Calculated properties

| Formula | Case | Theory | Remark | Result |
|---|---|---|---|---|
| Ga diffusing along the Σ7 (321) grain boundary with symmetric tilt about [-111] in face-centred cubic Au | - | r²SCAN | this method missed its lab check | ΔE for moving the solute from its most stable bulk Au site to the segregation site (negative = downhill) -0.55 eV |
| α-cristobalite SiO2(101) with 4.9 Q3 silanols per nm² | etch step (*CH2)(*O)2SiF + H(g) → (*O)2SiF• + *CH3 (H• breaking the Si-C back bond, from the C side; CH2 in place of one of the site's O neighbours), 1.63 nm² cell | r²SCAN+rVV10 | not checked against measurements | energy of adsorption before the reaction step (negative if bound) -0.08 eV |